Simulation summary

## BiINb (P3m1)
LDA results
N(E) within ~0.2 eV of EF: 1.107 states/eV per atom
Fermi-surface average of vF: 2.623 10⁵ m/s

## PdPb2 (I4/mcm)
PBEsol results
enthalpy of formation: -0.22 eV/atom

## spinel Sn3N4 (Fd-3m)
HSE06@PBE results
calculated band gap: 1.55 eV
measured: band gap = 1.55 eV (γ, spinel)

## Ge2HfO8V (C222)
PBE results
density ρ: 5.871 g/cm3
nearest-neighbor distance averaged over all atoms: 1.933 angstrom
a-axis length: 5.373 angstrom
b lattice parameter: 9.840 angstrom
unit cell dimension c: 5.378 angstrom
average distance from the V site to its 6 nearest neighbors: 1.949 angstrom

## Bi2GeSeTe3 (R3m)
r²SCAN+rVV10 results
remark: doubtful: it includes the strain energy of another functional's geometry
enthalpy of formation: -0.01 eV/atom

## CoLi6MnN4 (I222)
r²SCAN+rVV10 results
remark: doubtful
N(E) within ~0.4 eV of EF: 0.400 states/eV per atom

## cubic perovskite SRO
SCAN results
magnetic moment per atom: 0.40 Bohr magnetons per atom
measured: SrRuO3 (orthorhombic): saturation moment per atom = 0.28 μB (low temperature)

## AlTe4V, two-dimensional crystal, biaxial in-plane strain ε = -1.6%
PBEsol results
workfunction: 4.79 eV

## BiSb3S6, sheet
HSE06@PBE results
remark: doubtful
electron affinity χ: 4.93 eV

## La2YLuO6 (P3m1), +1% uniaxial strain along [0001], other dimensions held
AM05 results
hole effective mass mh* harmonically averaged over directions: 1.116 m_0

## CuFeIr4Se8 (F-43m), -0.5% [001] uniaxial strain
PBE results
remark: not the ground state
density ρ: 8.855 g/cm3
nearest-neighbor distance averaged over all atoms: 2.463 angstrom
d_min(Se–first shell): 2.441 angstrom
longest Se bond length in the first coordination shell: 2.523 angstrom
average strain perpendicular to the loading direction: 0.157 %

## SeTeZn2 (R3m)
Stillinger-Weber (force field) results
G_Hill: 32.73 GPa
E_VRH: 86.15 GPa
C11: 133.8 GPa
C12: 61.84 GPa
C13: 49.13 GPa
C33: 118.8 GPa